Computed values

ωB97M-V//ωB97X-D3(BJ) run on gas-phase dissociation HfF4(PMe3)⁺ → HfF4 + PMe3⁺ (remark: not checked against measurements) finished: dissociation energy at 0 K = 0.17 eV
r2SCAN+rVV10 run on polar orthorhombic (Pca21) HfO2 with Sr on 3.12% of the cation sites and compensating vacancies on 1.56% of the O sites, (111) film at 0% biaxial strain, one quasi-random Hf31SrO63 cell, uniform polarization reversal with oxygen crossing the cation planes, through Pbcm (remark: this method missed its lab check; real films switch at far lower fields) finished: forward-switching intrinsic E_c, from the steepest gradient of the energy–polarization path = 19.6 MV/cm, intrinsic coercive field from max. dE/dP along the path, backward switching = 18.1 MV/cm
PBE0-D3(BJ)//ωB97X-D3(BJ) run on gas-phase dissociative ionization e⁻ + GaMe2(NSi2H6) → GaMe(NSi2H6)⁺ + CH3 + 2 e⁻ (remark: not checked against measurements) finished: thermodynamic threshold energy at 0 K = 9.40 eV
rev-vdW-DF2 run on 3-atom aluminum nucleus on the surface of monolayer WS2, before reaction with the surface (remark: the same calculation in r2SCAN+rVV10 missed its lab check; the program warned about an electronic state) finished: energy of the heaped or upright form less the flat-lying form = 0.28 eV
r2SCAN (VASP) run on cubic germanium (Fd-3m, #227), H_i at the (111) ESF, q = +1, with respect to the lowest-energy site in the bulk (remark: not checked against measurements) finished: segregation energy at a site with 2 germanium neighbours, 0.0 Å from the fault centre = 0.031 eV, segregation energy at a site with 1 germanium neighbours, 0.5 Å from the fault centre = 0.834 eV, segregation energy at a site with 2 germanium neighbours, 1.7 Å from the fault centre = -0.029 eV, segregation energy at a site with 2 germanium neighbours, 3.3 Å from the fault centre = -0.095 eV, segregation energy at a site with 2 germanium neighbours, 5.0 Å from the fault centre = -0.023 eV, segregation energy at a site with 1 germanium neighbours, 9.4 Å from the fault centre = 0.833 eV
transition-state theory on ωB97M-V//r2SCAN+rVV10 run on Si(001)-(2×1)-Cl surface, reaction GeCl2(g) + Cl* → GeCl3* (insertion in a surface bond) at a surface Ge atom next to Ge, 2.36 nm² slab cell (remark: not checked against measurements) finished: log10(k/s⁻¹) from the adsorbed state at 800 °C = 7.8, log10(k/s⁻¹) from the adsorbed state at 1000 °C = 8.4
scalar-relativistic r2SCAN run on helium–arsenic neutral-atom pair in isolation, spin-polarized (unrestricted), lowest state found finished: ⟨S^2⟩ at 0.7 Å separation = 0.76, ⟨S^2⟩ at 0.8 Å separation = 0.76, ⟨S^2⟩ at 0.9 Å separation = 0.76, ⟨S^2⟩ at 1 Å separation = 0.76, ⟨S^2⟩ at 1.1 Å separation = 0.76, ⟨S^2⟩ at 1.2 Å separation = 0.76
HSE06 (relaxed in HSE06) + transition-state theory with r2SCAN prefactors run on interstitial H in amorphous InGaZnO4 (cooled at 270 K/ps), 168-atom sample no. 2 (remark: a learned potential made the glass; the activation energy is too high, to judge by measurements) finished: log10 of the defect diffusion coefficient in cm²/s for charge state +1 at 100 °C = -22.1, log10 of the defect diffusion coefficient in cm²/s for charge state +1 at 200 °C = -17.7, log10 of the defect diffusion coefficient in cm²/s for charge state +1 at 300 °C = -14.8, log10 of the defect diffusion coefficient in cm²/s for charge state +1 at 400 °C = -12.7